crystal, system, theory, remark, log10 k_fwd (k_fwd in s⁻¹) at 250 °C
amorphous HfO2 with 6.7 OH per nm², "reaction C5H13O2Si* + H* → C3H8 + C2H6O2Si* at a full inhibitor layer of trimethoxy(propyl)silane (bound by Si(nPr)(OMe)3 + H* → SiC5H13O2* + CH4O; 2.5 per nm²), 1.19 nm² cell", transition-state theory on rev-vdW-DF2//r2SCAN+rVV10, r2SCAN+rVV10 missed its lab check on layers' densities and losses; one patch of a glass that a learned potential made; with estimated vibrations, -5.6